DFT results

(0001) CoNi3 surface in P63/mmc, #194, 8.0 Å film / DFT-LDA / N(E) within ~0.2 eV of E_F 1.453 states/eV per atom / degree of spin polarisation around E_F -75.45 % / largest local spin magnetic moment μ_spin 1.761 Bohr magnetons
palladium ditelluride (PdTe2) in P-3m1, #164, (10-10) slab, 14.2 Å film / DFT (PBE) / N(E) within ~0.2 eV of E_F 0.376 states/eV per atom
rammelsbergite (nickel diarsenide) in Pnnm, #58, (001) slab, 3.6 Å film / r2SCAN meta-GGA / N(E) within ~0.2 eV of E_F 0.601 states/eV per atom
Re3Co, (10-10) slab, about 9 Å thick / r2SCAN meta-GGA / N(E) within ~0.2 eV of E_F 0.837 states/eV per atom
Hf3S5Te in Cm, #8, 2D form, 2 layers / DFT-LDA (remark: doubtful) / N(E) within ~0.2 eV of E_F 0.122 states/eV per atom
(110) ordered Zn0.5Cd0.5O surface in P4/mmm, #123, 6.9 Å film / PBEsol+D4 / N(E) within ~0.2 eV of E_F 0.050 states/eV per atom
(110) Ir4ZnAlB4 surface in C2/m, #12, 11.3 Å film / DFT (PBEsol) / N(E) within ~0.2 eV of E_F 0.490 states/eV per atom
(100) Ag2NiSn surface in P4/nmm, #129, 8.4 Å film / DFT (PBEsol) (remark: doubtful) / N(E) within ~0.2 eV of E_F 0.392 states/eV per atom